Simulation summary

crystal, symmetry, case, theory, remark, intragrain lattice thermal conductivity along a for a grain size of 100 nm [W/mK], intragrain lattice thermal conductivity along b for a grain size of 100 nm [W/mK], phonon thermal conductivity in the c direction inside one 100 nm grain [W/mK]
NaMnO2, Pmmn, at 300 K, r2SCAN+U, -, 18, 4.5, 3.9
FePt2O6, "P-31m, no. 162", at T = 300 K, r2SCAN meta-GGA, "metallic, and in good metals electrons carry most of the heat; the lattice part leaves out scattering by electrons, so may be too high", 8.5, 8.5, 4.5
LiFeO2 (lithium iron(III) oxide), "Pna2_1, no. 33", at T = 300 K, r2SCAN+U, -, 9.6, 9.3, 12
La2ScCrS6, "P2_1/c, no. 14", at T = 600 K, r2SCAN meta-GGA, -, 1.1, 1.3, 1.3
FeSn(BO3)2, "P-1, no. 2", at T = 600 K, r2SCAN+U, -, 5.8, 5.5, 3.9
PbO2 (lead dioxide), "I4_1/amd, no. 141", at T = 300 K, r2SCAN meta-GGA, -, 4.7, 4.7, 2.2
BaLa2Ta2N6, I4/mmm, at 300 K, r2SCAN meta-GGA, -, 5.5, 5.5, 1.7
CaSnV2O8, "C2/m, no. 12", at T = 600 K, r2SCAN meta-GGA, -, 1.8, 2.8, 1.9
ZnMnSn2O6, "R3, no. 146", at T = 300 K, r2SCAN+U, -, 4.4, 4.4, 3.1
Ba2Si3O8 (dibarium trisilicate), "P2_1, no. 4", at T = 300 K, r2SCAN meta-GGA, -, 1.0, 1.9, 1.1
Sr6GaN5, "P6_3/mcm, no. 193", at T = 600 K, r2SCAN meta-GGA, -, 1.5, 1.5, 1.7
SrCoAs2O7, "P2_1/c, no. 14", at T = 600 K, r2SCAN+U, -, 1.4, 1.4, 1.3
Ba2ScGaO5, "Imma, no. 74", at T = 300 K, r2SCAN meta-GGA, -, 3.2, 1.9, 2.3
InGeTe3, R-3, at 300 K, r2SCAN+rVV10, -, 1.6, 1.6, 0.39
Ca3InN3, "Cmcm, no. 63", at T = 600 K, r2SCAN meta-GGA, -, 2.1, 1.8, 2.2
InGa2F9, P321, at 300 K, r2SCAN meta-GGA, -, 2.5, 2.5, 4.3